First-principles data

Q: What does MACE-MPA-0 (machine-learned potential) give for FeCr2S2Se2 (C2/m, No. 12) (under biaxial strain of -0.8% in the (001) plane)?
A: The volume is 17.6 A^3/atom.

Q: What does PET-OMat-S (machine-learned potential) give for LiMg6MnO8 (P4/mmm) (-1% biaxial strain in the (100) plane)?
A: The ΔE vs. the undeformed cell is 1.651 meV/atom and the average in-plane stress (tensile positive) is -2.887 GPa.

Task: estimate the GGA-PBE result for Pb5Sn2S5Se2 (R3m) (+1.5% biaxial strain in the (10-10) plane).
Answer: volume 27.8 A^3/atom

Q: What does WC give for PbInNH2 (P-6m2) (on the lattice of CaInNH2) (remark: doubtful)?
A: The density of states within about 0.2 eV of the Fermi energy is 0.106 states/eV per atom.

Q: What does optB88-vdW give for NaLaTi2O6 (I-42m, No. 121) (at 2 GPa) (remark: doubtful)?
A: The electron effective mass is 0.70 m₀.

Q: What does AM05 give for wurtzite AlAs (P63mc, No. 186) (under biaxial strain of -1% in the (10-10) plane)?
A: The ΔE vs. the undeformed cell is 2.094 meV/atom and the average in-plane stress (tensile positive) is -1.458 GPa.

Q: What does PET-OMat-S (machine-learned potential) give for CaMgAsI (Pmm2, No. 25) (remark: without LO-TO splitting)?
A: The ω_max(Γ) is 322 cm^-1.

Task: estimate the rev-vdW-DF2 result for ordered W0.25Mo0.75SeTe (Pm, No. 6) ((001) plane strained biaxially by +2.25%, remaining dimensions unchanged).
Answer: calculated VBM–CBM gap 0.50 eV

Q: What does GFN1-xTB (tight binding) give for NbMoS3Se (P3m1, No. 156) (under biaxial strain of +2.4% in the (0001) plane)?
A: The density of states within about 0.2 eV of the Fermi energy is 0.788 states/eV per atom, the ΔE vs. the undeformed cell is 9.576 meV/atom and the average in-plane stress (tensile positive) is 3.419 GPa.

Task: estimate the HSE06@PBE result for a sheet of GeBiSbTe4.
Answer: ionisation energy 5.23 eV

Task: estimate the r²SCAN result for CdHgTe2 (Cm) (Cm order with 56% unlike pairs).
Answer: relative energy vs. the Cm ordering with 39% heteroatomic pairs 0.949 meV/atom

Q: What does RPBE give for TaSi (Fm-3m) (remark: without LO-TO splitting)?
A: The ω_max(Γ) is 349 cm^-1.

Task: estimate the DFT-LDA result for La2Mn3AuSi4 (P-4m2, No. 115) (under biaxial strain of +1.5% in the (001) plane).
Answer: spin polarisation near the Fermi level -16.72 % and average in-plane stress (tensile positive) 1.907 GPa

Task: estimate the GGA-PBEsol result for Ni4Al3Sn (Im-3m).
Answer: density of states within about 0.2 eV of the Fermi energy 0.343 states/eV per atom, isotropic shear modulus μ (Hill approximation) 67.45 GPa, Young's modulus (Voigt–Reuss–Hill average) 178.3 GPa, single-crystal elastic constant C11 212.3 GPa, single-crystal elastic constant C12 143.9 GPa and single-crystal elastic constant C44 106.0 GPa

Q: What does MACE-MPA-0 (machine-learned potential) give for Pb2HfTiO6 (P4mm) (-1.5% biaxial strain in the (001) plane)?
A: The volume is 14.0 A^3/atom.

Task: estimate the GGA-PBEsol result for TaRuNiAl (P4mm, No. 99).
Answer: formation enthalpy -0.45 eV atom⁻¹